DFT results

harmonic transition-state theory on r2SCAN+rVV10//rev-vdW-DF2 gives Si2H6* → 2 SiH3* on Cl-precovered Rh(211) (5.6 Cl/nm²) (supercell area of 1.07 nm²) (remark: the same calculation in rev-vdW-DF2 missed its lab check on clean surfaces' barriers; an adsorbed state may be short-lived; only a state on top of the layer, and a chemisorbed one may have been missed; it may split as it lands; the path may rise further; only an estimate, as no saddle converged; the slab's lower magnetic state isn't used) a log10 of the forward rate constant in s⁻¹ (200 °C) of 12.7, a log10 of the forward rate constant in s⁻¹ (300 °C) of 12.4 and a log10 of the forward rate constant in s⁻¹ (400 °C) of 12.1. harmonic transition-state theory on rev-vdW-DF2 gives the elementary step CH3CH(CH3)NC(C)NCH(CH3)CH3* → CH3CH(CH3)NCC* + CH3CH(CH3)N* on CoSi2(110) with mixed Co/Si termination (remark: this method missed its lab check on barriers) a log10 of the forward rate constant in s⁻¹ (200 °C) of 5.7, a log10 of the forward rate constant in s⁻¹ (300 °C) of 7.1, a log10 of the forward rate constant in s⁻¹ (400 °C) of 8.0 and a log10 of the backward rate constant in s⁻¹ (300 °C, per site at unit coverages) of 6.8. harmonic transition-state theory on r2SCAN+rVV10//rev-vdW-DF2 predicts that the reaction Ru(cod)(CO)3* + O* → Ru(CO)3* + cyclo[CH(O)CH2CH2CHCHCH2CH2CH]* on Ru(0001) precovered with 7.5 O per nm² (1.59 nm² cell, cod: 1,5-cyclooctadiene) (remark: the same calculation in rev-vdW-DF2 missed its lab check on clean surfaces' barriers; a ligand is bound by another atom than usual; the barrier may be far too high, as the path may not begin at the reactant's lowest pose; the path's real top is probably higher; only an estimate, as no saddle converged; may be too fast, as any rise to the separated fragments isn't counted) has a log10 of the forward rate constant in s⁻¹ (200 °C, per site at unit coverages) of -26.0, a log10 of the forward rate constant in s⁻¹ (300 °C, per site at unit coverages) of -18.6 and a log10 of the forward rate constant in s⁻¹ (400 °C, per site at unit coverages) of -13.5. harmonic transition-state theory on RPBE//rev-vdW-DF2 predicts that ZnI2(ads) → ZnI(ads) + I(ads) on the Mo(110) surface (remark: a bond is so stretched that an adsorbate may be little more than its pieces) has a log10 of the forward rate constant in s⁻¹ (200 °C) of 11.8, a log10 of the forward rate constant in s⁻¹ (300 °C) of 11.9, a log10 of the forward rate constant in s⁻¹ (400 °C) of 11.9 and a log10 of the backward rate constant in s⁻¹ (300 °C, per site at unit coverages) of 8.0. harmonic transition-state theory on rev-vdW-DF2 predicts that Ir(acac)(CO)2* → Ir(CO)2* + acac* (acac = acetylacetonate) on Ir(111) with a preadsorbed CH3 layer of 6.2 per nm² (1.61 nm² cell, acac: acetylacetonate) (remark: this method missed its lab check on clean surfaces' barriers; DFT didn't follow the whole path; may be too fast, as any rise to the separated fragments isn't counted) has a log10 of the forward rate constant in s⁻¹ (200 °C) of -7.0, a log10 of the forward rate constant in s⁻¹ (300 °C) of -3.5, a log10 of the forward rate constant in s⁻¹ (400 °C) of -1.0 and a log10 of the reaction probability per collision from the gas (300 °C, if the layer doesn't block it) of -8.8.